Simulation summary

orthorhombic CGeSi₄ (Imm2), under uniaxial strain of +3% in the [100] direction, other dimensions fixed / WC / mean density of states in a window of roughly ±0.2 eV centred on EF 0.089 states/eV per atom
trigonal NbMoSSe₃ (P3m1), [11̄00] axis strained uniaxially by +2% / DFT (LDA) / mean density of states in a window of roughly ±0.2 eV centred on EF 0.473 states/eV per atom
TiNb3N2 (Imm2) / LAK / mean density of states in a window of roughly ±0.2 eV centred on EF 0.647 states/eV per atom
TiVS4 (P-3m1), -2.4% biaxial strain in the (0001) plane, other dimensions held / PBE+D3(BJ) / mean density of states in a window of roughly ±0.2 eV centred on EF 0.480 states/eV per atom / spin polarisation near the Fermi level 5.74 % / highest spin moment of any atom 0.405 μB / mean biaxial stress (tension positive) -4.435 GPa